First-principles data

1. BiSbCl8 (P2): rev-vdW-DF2 formation energy -0.9 eV per atom
2. rhombohedral Mo2CoAs3 (R-3c): r2SCAN+rVV10 calculated density 8.41 g/cm^3, energy above the convex hull of competing phases 120 meV per atom, E_coh 4.55 eV per atom, DOS at E_F 0.31 per eV per atom
3. Ni4Pd (Immm): r2SCAN+rVV10 compression modulus 215 GPa
4. trigonal K3Ni3Ta3SiO17 (P3m1): DFT (r2SCAN) formation energy -2.2 eV per atom
5. hexagonal FeScO3 (P6_3/mmc): r2SCAN+U atomic volume 11 Å³/atom
6. trigonal RuPoBr6 (P-31c): r2SCAN+rVV10 calculated density 5.40 g/cm^3, energy above the convex hull of competing phases 34 meV per atom, E_coh 2.68 eV per atom
7. BaSrTiF6 (Aea2): r2SCAN+U atomic volume 17 Å³/atom
8. SrIn2RuO6 (Pnma): DFT (r2SCAN) computed bandgap 0.5 eV